Formula  Symmetry  Theory  Remark  Largest spin moment on one atom [μB]
copper metasilicate  #51  vdW-DF-C09  not the ground state  0.000
Rb₂MoH₄Br₂  #139  r2SCAN meta-GGA  doubtful: two programs disagree under PBEsol  1.111